Calculated properties

| crystal | system | theory | remark | result |
|---|---|---|---|---|
| regular Si–Si linkage near the (001) Si/SiO2 interface (model #3) | 1.6 Å into the Si from interface 1, total charge 0, reaction: Si-Si + H2S → Si-SH + H-Si | r2SCAN + transition-state theory with a kT/h prefactor | one path at one site in one model; an end point may not be fully relaxed; more than one step, with one saddle converged; not checked against measurements | log10(k_f/s⁻¹) with zero-point energy correction at 125 °C -12.6; log10(k_f/s⁻¹) with zero-point energy correction at 400 °C -1.9 |
| V_O near the interfaces of a HfO2/SiO2 bilayer on Si(110) | 0.5 Å into the amorphous SiO2 from interface 1, the upper (110) face of Si against SiO2, total charge 0, reaction: Si-Si + H2O → Si-OH + H-Si | r2SCAN+rVV10 + transition-state theory with a kT/h prefactor | one path at one site in one model; more than one step, with one saddle converged; not checked against measurements | log10(k_f/s⁻¹) with zero-point energy correction at 125 °C -22.8; log10(k_f/s⁻¹) with zero-point energy correction at 400 °C -8.0; log10 k_−1 (k_−1 in s⁻¹, reverse step, ZPE-corrected) at 125 °C -32.3; log10 k_−1 (k_−1 in s⁻¹, reverse step, ZPE-corrected) at 400 °C -13.6 |
| a regular Al-O bond near the interface of Al2O3 on In0.5Ga0.5As(110) | 1.8 Å into the amorphous Al2O3 from interface 1, the upper (110) face of In0.5Ga0.5As against Al2O3, total charge 0, reaction: Al-O + H2 → Al-H + H-O | HISS + transition-state theory with a kT/h prefactor | one path at one site in one model; may include a change elsewhere in the stack; not checked against measurements | log10(k_f/s⁻¹) with zero-point energy correction at 125 °C 3.4; log10(k_f/s⁻¹) with zero-point energy correction at 400 °C 7.5 |
| a regular Hf-O bond near the interface of HfO2 on Si(001) | 1.7 Å into the amorphous HfO2 from interface 1, the upper (001) face of Si against HfO2, total charge 0, reaction: among the atoms of Hf-O + HF, a step that breaks Si-O, O-Hf, O-H and Hf-F and forms Si-F, O-H and O-Hf | HSE06 + transition-state theory with a kT/h prefactor | one path at one site in one model; a more direct path may be much lower; not checked against measurements | log10(k_f/s⁻¹) with zero-point energy correction at 125 °C -17.7; log10(k_f/s⁻¹) with zero-point energy correction at 400 °C -5.0; log10 k_−1 (k_−1 in s⁻¹, reverse step, ZPE-corrected) at 125 °C 0.7; log10 k_−1 (k_−1 in s⁻¹, reverse step, ZPE-corrected) at 400 °C 5.9 |
| trivalent Si (one dangling bond, neighbors Ge, O and Si) near the interface between SiO2 and (001)-oriented Si0.5Ge0.5 epitaxially strained to Si | 0.7 Å into the Si0.5Ge0.5 from interface 2, total charge 0, reaction: Si-H → H in one of that atom's back bonds | HSE06 + transition-state theory with a kT/h prefactor | one path at one site in one model; this method missed its lab check | log10(k_f/s⁻¹) with zero-point energy correction at 125 °C -10.8; log10(k_f/s⁻¹) with zero-point energy correction at 400 °C -0.9 |
| Si-centred dangling bond with mixed Si₂Ge back-bonding near SiO2 on Si-strained Si0.75Ge0.25(110) | 0.8 Å into the Si0.75Ge0.25 from interface 2, total charge +1, reaction: Si-H + H on an anion → bare Si + H2 | HISS + transition-state theory with a kT/h prefactor | one path at one site in one model; the H2 is bound to the site; the reactants have a lower arrangement; the same calculation in HSE06 missed its lab check | log10(k_f/s⁻¹) with zero-point energy correction at 125 °C 6.4; log10(k_f/s⁻¹) with zero-point energy correction at 400 °C 9.3 |
| N vacancy near the Si3N4/Al0.25Ga0.75N interface, polar faces of Al0.25Ga0.75N | 1.5 Å into the amorphous Si3N4 from interface 1, the metal face, (0001), of Al0.25Ga0.75N against Si3N4, total charge +1, reaction: the N vacancy + H2 → 2 H on its cations | HISS + transition-state theory with a kT/h prefactor | one path at one site in one model; the bonds that change differ from those named; not checked against measurements | log10(k_f/s⁻¹) with zero-point energy correction at 125 °C 4.5; log10(k_f/s⁻¹) with zero-point energy correction at 400 °C 8.1; log10 k_−1 (k_−1 in s⁻¹, reverse step, ZPE-corrected) at 125 °C 0.2; log10 k_−1 (k_−1 in s⁻¹, reverse step, ZPE-corrected) at 400 °C 5.6 |
| a regular Si-O bond near the interface of SiO2 on the polar faces of 4H-SiC | 1.7 Å into the amorphous SiO2 from interface 1, the Si face, (0001), of 4H-SiC against SiO2, total charge 0, reaction: among the atoms of Si-O + HF, a step that breaks F-H and forms Si-F and O-H | HISS + transition-state theory with a kT/h prefactor | one path at one site in one model; a more direct path may be much lower; not checked against measurements | log10(k_f/s⁻¹) with zero-point energy correction at 125 °C -1.5; log10(k_f/s⁻¹) with zero-point energy correction at 400 °C 4.6 |